DFT results

Task: estimate the PBEsol result for Co substituting for Al at the (101)[010] symmetric tilt grain boundary in θ-CuAl₂ (GB solute coverage = 1.08 atoms nm⁻²) (remark: a lower structure of the clean boundary exists; the functionals differ on the solute's moment).
Answer: Co dopant magnetic moment 0.00 μ_B

Task: estimate the LDA result for the Co-substituted Σ5 (310)[001] STGB (Al site) of CsCl-type NiAl (GB solute coverage = 3.86 atoms nm⁻²).
Answer: Co dopant magnetic moment 1.28 μ_B